Calculated properties

Ag2AlGaSe2Te2 (C2) was studied in DFT-LDA (remark: doubtful: it includes the strain energy of another functional's geometry), where its ΔE_mix vs. I212121 AgAlSeTe and I212121 AgGaSeTe equals 0.797 meV atom⁻¹.